PBEsol predicts that a substitutional Ru impurity at the Ni site (Ru(Ni)) in monoclinic Ni2Co7Hf3 (C2/m, #12) (sublattice concentration 1/6) has a density of states within about 0.4 eV of the Fermi level of 1.297 states/eV per atom and a spin polarisation near the Fermi level of -0.29 %.
HSE06 predicts that a substitutional Cd impurity at the Mn site (Cd(Mn)) in hexagonal Ni3Mn (P6_3/mmc, #194) (sublattice concentration 1/6) (remark: doubtful: the cells may be in different spin or electronic states, so their differences needn't come from the stated change) has a density of states within about 0.4 eV of the Fermi level of 0.304 states/eV per atom, a spin polarisation near the Fermi level of -33.60 %, a net spin moment of the cell of 34.57 μB and a largest spin moment on one atom of 4.039 μB.
r2SCAN gives tetragonal In6Co4Ca (I-42m, #121) a density of states within about 0.4 eV of the Fermi level of 0.521 states/eV per atom, a spin polarisation near the Fermi level of -37.40 % and a largest spin moment on one atom of 1.612 μB.
PBEsol gives a substitutional Bi impurity at the W site (Bi(W)) in tetragonal W2B (I4/mcm, #140) (sublattice concentration 1/16) a density of states within about 0.4 eV of the Fermi level of 0.511 states/eV per atom.
r2SCAN predicts that a neutral Y interstitial (Y(i)) in tetragonal Sc3Y5 (P4mm, #99) (calculated in a cell of 32 atoms) has a density of states within about 0.4 eV of the Fermi level of 1.557 states/eV per atom.
SOGGA gives hexagonal Ta2Hf3Ge3 (P6_3/mcm, #193) a density of states within about 0.4 eV of the Fermi level of 0.555 states/eV per atom.
r2SCAN predicts that a neutral In-on-Rh antisite defect (In(Rh)) in tetragonal In6Rh (P4/mmm, #123) (calculated in a cell of 28 atoms) has a density of states within about 0.4 eV of the Fermi level of 0.456 states/eV per atom.
r2SCAN gives a neutral Cr-on-Pt antisite defect (Cr(Pt)) (site 2 of 4) in tetragonal Pt9Fe2Cr (P4/mmm, #123) (calculated in a cell of 48 atoms) (remark: not the ground state) a density of states within about 0.4 eV of the Fermi level of 0.841 states/eV per atom, a spin polarisation near the Fermi level of 11.19 %, a net spin moment of the cell of 54.13 μB and a largest spin moment on one atom of 3.609 μB.
PBEsol gives a neutral Ga vacancy (V(Ga)) (4-fold site) in rhombohedral Ga2NAs (R3m, #160) (calculated in a cell of 28 atoms) (remark: doubtful) a density of states within about 0.4 eV of the Fermi level of 0.139 states/eV per atom.
r2SCAN predicts that a neutral P vacancy (6-fold site) in La2Ni4P3 (I-4m2) (36-atom cell) has a density of states within about 0.4 eV of the Fermi level of 0.465 states/eV per atom.
PBEsol predicts that Sc2Pd12BiSb (I4/mmm) has a density of states within about 0.4 eV of the Fermi level of 0.404 states/eV per atom and an energy of mixing from ScPd6Sb and ScPd6Bi in the P4/mmm structure of 0.519 meV/atom.
MS-B86bl predicts that a neutral Zr vacancy (Vac(Zr)) in cubic ordered Hf0.5Zr0.5V2 (F-43m, #216) (calculated in a cell of 24 atoms) has a density of states within about 0.4 eV of the Fermi level of 1.468 states/eV per atom.